Computed values

O-site vacancy in 9:1 In:Sn amorphous oxide (cation atomic ratio), average over sites
functional: HSE06 + transition-state theory with r2SCAN prefactors
remark: a learned potential made the glass; not checked against measurements; leaves out hops that are too fast for the theory, which lowers the mean
lg(k/s⁻¹) of lowest-barrier vacancy hopping at 100 °C in charge state +2: 4.9
lg(k/s⁻¹) of lowest-barrier vacancy hopping at 250 °C in charge state +2: 7.3
lg(k/s⁻¹) of lowest-barrier vacancy hopping at 400 °C in charge state +2: 8.6